{"compound": "WOCl2I2 + HI → WOClI3 + HCl (gas-phase protonolysis)", "method": "ωB97X-D3(BJ)", "distance between the W and Cl atoms of the reacting bond in the first reactant [Å]": 2.28, "Mayer bond order of the reacting W-Cl bond in the first reactant": 1.10, "first reactant's Hirshfeld charge on tungsten [e]": 0.58, "d(H–I) of the reacting bond in the second reactant [Å]": 1.61, "Mayer bond order (MBO) of the reactive H–I bond in the second reactant": 0.99}
{"compound": "clean Ir(111) single-crystal surface", "system": "ordered monolayer of the amine C8H19N (R-NH2 → RNH2*, R = octyl), surface density 5.24 molecules per nm², 1 in each cell", "method": "optB88-vdW on rev-vdW-DF2 geometries", "remark": "not checked against measurements; a thicker slab probably binds a little more strongly", "ΔE_rxn per molecule (vs uncoated surface + gas, negative if favourable) [eV]": -1.80}
{"compound": "gallium zinc oxide (amorphous, 1 Ga per 5 Zn)", "system": "O atom (bonded to 4 Zn; 3.86 Å from the defect) at an O vacancy (charge 0; the missing O was bonded to 4 Zn; nearest metals Zn at 1.5 Å, Zn at 1.8 Å, Zn at 1.9 Å, Zn at 2.5 Å and Zn at 3.3 Å)", "method": "HSE06 on r2SCAN geometries", "remark": "such values missed their lab check; a learned potential made the glass", "¹⁷O quadrupolar coupling constant C_Q [MHz]": 2.33}
{"compound": "uncovered (111) face of rhodium", "system": "surface Rh atom (bonded to 9 Rh, and to 2 C of the adsorbate; 0.2 Å above the adsorbate-free surface's top heavy atom) beside reacted Cr(CO)6 (split into C4CrO4 (on Rh) and 2 × CO (on Rh)), adsorbed at a surface density of 1.01 × 10¹⁴ per cm²", "method": "r2SCAN on r2SCAN+rVV10 geometries", "remark": "other products may be lower", "atoms-in-molecules (AIM) charge on Rh in the ground state [e]": 0.11, "Bader charge of Rh with the core hole (hole charge included) [e]": 0.00}
{"compound": "amorphous Ga-Zn oxide (Ga:Zn = 1:1)", "system": "Zn atom (bonded to 4 O; 2.50 Å from the defect) at interstitial H (charge +1; as a hydroxyl; nearest metals Ga at 2.4 Å, Zn at 2.5 Å, Ga at 2.6 Å, Zn at 3.1 Å and Zn at 3.1 Å)", "method": "HSE06 on r2SCAN geometries", "remark": "such values missed their lab check; a learned potential made the glass; includes a lasting rearrangement of the glass", "nuclear quadrupole coupling constant C_Q of ⁶⁷Zn [MHz]": 18.6}
{"compound": "bare diamond(001) surface, 2×1 reconstructed", "system": "neutral Sn atom on C's site, 1.01 nm² surface cell", "method": "rev-vdW-DF2//r2SCAN+rVV10", "remark": "r2SCAN+rVV10 missed its lab check; includes a rearrangement of the surface; its electronic state is in doubt; other bonds change too", "segregation energy from the ninth to the second atomic layer, negative if favourable [eV]": -9.87}
{"compound": "Al8SbAs7", "space_group": "F-43m", "system": "tin substitutional on aluminum, ordered alloy, 16e Wyckoff site, 4-fold As coordination, average bond length 2.48 Å", "method": "hybrid DFT (HSE06)", "shortest Sn–As bond length, q = +1 [Å]": 2.61, "tin displacement from the lattice site in the +1 charge state [Å]": 0.02, "shortest Sn–As bond length, q = 0 [Å]": 2.68, "tin displacement from the lattice site in the 0 charge state [Å]": 0.14}
{"compound": "(Sc, V)-codoped t-HfO2 (P42/nmc) with dopants on 9.38% and 9.38% of cation sites, respectively", "system": "stress-free, Hf26Sc3V3O64 SQS supercell, one configuration", "method": "HSE06 on r2SCAN+rVV10 geometries", "remark": "not checked against measurements; the tetragonal cell is distorted, and is tetragonal only on average", "ΔE_HOMO relative to the polar Pca2_1 phase, aligned at the anions [eV]": -0.07, "CBM relative to the polar Pca21 phase's CBM, anion-aligned [eV]": 0.53}
{"compound": "a single Mn adatom on bare ZrN(100)", "method": "r2SCAN+rVV10", "remark": "the program warned about an electronic state", "shortest interatomic distance to N at the equilibrium adsorption site (lowest in energy) [Å]": 2.04, "height above the topmost atom of the clean surface at the most stable adsorption site [Å]": 1.96, "net Bader charge at the lowest-energy adsorption site [e]": -0.16, "unsigned Hirshfeld spin moment of the adatom in its ground-state adsorption site [Bohr magnetons]": 4.68}
{"compound": "Si vacancy near the interface of HfO2/SiO2 on Si0.75Ge0.25(001) pseudomorphically strained to Si", "system": "interface 4, lower (001) surface of Si0.75Ge0.25 adjoining SiO2: site 3.1 Å within Si0.75Ge0.25, bonded to 2 Ge + 2 Si", "method": "TASK", "remark": "one site in one model; shallow levels aren't counted; a nearby site is lower; a lower state of another sort isn't counted", "stable defect charge at E_F − E_V = 0, with E_V that of Si0.75Ge0.25 [e]": 0.00, "thermodynamically stable charge state at E_F = E_CBM in Si0.75Ge0.25 [e]": -2}
{"compound": "amorphous 2:1:2 indium-gallium-zinc oxide", "system": "Zn atom (bonded to 4 O; 2.61 Å from the defect) at an O vacancy (charge 0; the missing O was bonded to 2 In and 1 Zn; nearest metals In at 1.9 Å, Zn at 2.3 Å, Zn at 2.6 Å, In at 2.7 Å and Zn at 3.2 Å)", "method": "DFT (r2SCAN)", "remark": "not checked against measurements; a learned potential made the glass; it may ionize in a larger cell; with the core hole its sign may differ", "initial-state chemical shift of the Zn 1s binding energy from its mean in the defect-free film [eV]": 0.22, "initial-state contribution to the Zn 1s binding energy shift, referenced to the same atom with no defect present [eV]": -0.04}
{"compound": "RuSi", "space_group": "Pm-3m", "system": "sodium substitutional on ruthenium", "method": "PBEsol on r2SCAN geometries", "remark": "not checked against measurements", "dissolution energy of Na with elemental bulk Na and Ru as reference states [eV]": 4.14}
{"compound": "amorphous In-Ga-Zn oxide (In:Ga:Zn = 1:2:1)", "system": "O atom (bonded to 3 In and 1 Ga; 3.98 Å from the defect) at an O vacancy with one H 3.9 Å away (charge -1; as H on metal; the missing O was bonded to 2 Ga and 1 Zn; the metals nearest to the vacant site are Ga at 1.3 Å, Ga at 2.1 Å, In at 2.1 Å, Ga at 3.3 Å and Ga at 3.4 Å)", "method": "DFT (r2SCAN)", "remark": "not checked against measurements; a learned potential made the glass; metals trap two of the electrons, and in HSE06 such forms are almost never as stable as charge +1; without the cell's charged background, about 0.2 eV higher per unit of positive charge; with the core hole its sign may differ", "initial-state chemical shift of the O 1s binding energy from its mean in the defect-free film [eV]": -0.08, "initial-state contribution to the O 1s binding energy shift, referenced to the same atom with no defect present [eV]": -0.06}
{"compound": "Si(111)–H surface", "system": "band of the bend of GeH bonded to three Si (4 modes per cell) at the reacting site before the step H* + H* → H2(g) (at two neighbouring top atoms (Ge-H and Ge-H)), cell area 1.2 nm²", "method": "rev-vdW-DF2", "intensity-weighted harmonic frequency ΣI_iω_i/ΣI_i [cm-1]": 552}
{"compound": "indium zinc oxide (amorphous, 1 In per 3 Zn)", "system": "O atom (bonded to 2 In and 1 Zn; 3.48 Å from the defect) at an O vacancy holding one H (charge +1; as H on metal; the missing O was bonded to 3 In and 1 Zn; nearest metals In at 2.0 Å, In at 2.3 Å, Zn at 2.6 Å, In at 2.7 Å and In at 3.6 Å)", "method": "LAK on r2SCAN geometries", "remark": "such values missed their lab check; a learned potential made the glass", "¹⁷O quadrupolar coupling constant C_Q [MHz]": 4.25}
{"compound": "quartz (SiO2)", "space_group": "P3221", "system": "tin–potassium complex (Sn_Si–K_i), charge +1, atom: O with 1 Si at 1.62 Å, 1 Sn at 1.94 Å and 1 K at 2.85 Å, 1.9 Å from the defect", "method": "PBEsol ΔSCF on r2SCAN geometries", "remark": "such values missed their lab check", "ΔBE(O 1s) vs. defect-free bulk [eV]": 0.32}
{"compound": "reaction SiH2I2* → SiH2I* + I* on Si-terminated NbSi2(10-12) precovered with 7.8 CH3O per nm²", "system": "surface cell area 1.53 nm²", "method": "r2SCAN+rVV10//rev-vdW-DF2", "remark": "not checked against measurements; the surface itself rearranges; it may split as it lands; the layer rearranges into a higher form than its reference, and a lower one may exist; an adsorbed state may be short-lived", "reaction energy with each species adsorbed separately [eV]": 0.81}
{"compound": "TiN(111) slab capped by a complete layer of NH in place of the next N plane", "system": "C atom (in CO2; bonded to 2 O, and to N of the surface) of reacted CO2 (turned into CHNO2 (with NH from the slab, on Ti)), adsorbed at a surface density of 1.08 × 10¹⁴ per cm²", "method": "PBEsol ΔSCF on r2SCAN+rVV10 geometries", "remark": "not checked against measurements; an idealized termination; other products may be lower", "C 1s BE shift from C with 2 bonded O neighbors in CO2 vapor (WF of the adsorbate-free surface added) [eV]": -7.00}
{"compound": "ZnInGaO4", "space_group": "R3m", "system": "calcium substitutional on zinc, ordered structure, neutral defects, concentration 1 × 10²⁰ cm⁻³, directionally averaged", "method": "r2SCAN + T-matrix and Boltzmann transport", "remark": "this method missed its lab check; the real, disordered material conducts heat much less well; probably a little high, from the phonon mesh", "drop in κ_lat at room temperature [%]": 11, "additional thermal resistivity at room temperature [m K/kW]": 5.1}
{"compound": "gaseous RuMeF2", "system": "name: difluoro(methyl)ruthenium", "method": "G0W0@ωB97X-D3(BJ)//ωB97X-D3(BJ)", "remark": "not checked against measurements", "binding energy of occupied level 7, counted from the highest, with levels of like energy grouped [eV]": 13.7, "binding energy of occupied level 8, counted from the highest, with levels of like energy grouped [eV]": 14.2, "binding energy of occupied level 9, counted from the highest, with levels of like energy grouped [eV]": 14.4, "binding energy of occupied level 10, counted from the highest, with levels of like energy grouped [eV]": 14.6, "binding energy of occupied level 11, counted from the highest, with levels of like energy grouped [eV]": 15.0, "binding energy of occupied level 12, counted from the highest, with levels of like energy grouped [eV]": 15.3}
{"compound": "rhombohedral perovskite LaAlO3", "system": "calcium–vacancy complex (Ca_La–V_O), in the q = +1 charge state", "method": "DFT (r2SCAN)", "remark": "such values missed their lab check, which had only other elements", "Al 2p core-electron binding energy shift ΔCEBE referenced to defect-free bulk (initial-state model, mean of 2 atoms at a distance of 2.6 Å from the defect centre) [eV]": 0.17}
{"compound": "lone Pt ad-atom directly on InP(110), with no layer in between", "system": "including reactions with the surface", "method": "rev-vdW-DF2", "remark": "the same calculation in r2SCAN+rVV10 missed its lab check; an atom lies within the surface; it reacts with the surface, and a lower structure may well be missing; the program warned about an electronic state", "energy required to remove the adatom from the surface to vacuum as a free atom [eV]": 5.78}
{"compound": "gaseous SiMe2F", "system": "name: fluorodimethylsilicon", "method": "binary-encounter-Bethe (BEB) theory on Hartree-Fock orbitals with an ωB97M-V threshold", "remark": "this method missed its lab check", "σ_max (total electron-impact ionization) [Å²]": 9.60}
{"compound": "layered hexagonal Zn0.67Mg0.33O, held flat, with Zr substituted on 2.08% of cation sites and 2.08% of cation sites left vacant for charge compensation", "system": "stress-free, Zn30Mg16ZrO48 SQS supercell, one configuration", "method": "DFT (PBEsol)", "remark": "not checked against measurements", "relative energy (wurtzite phase = 0) [meV per formula unit]": 29.7}